Simulation summary

crystal & system & theory & mean distance from N to 2 N neighbours (for the defect's N) [Å] & net spin moment [μB] \\
\hline
zinc-blende boron nitride & antisite nitrogen on the boron sublattice, charge state -1, Cs symmetry & DFT (r2SCAN) & 1.455 & 1 \\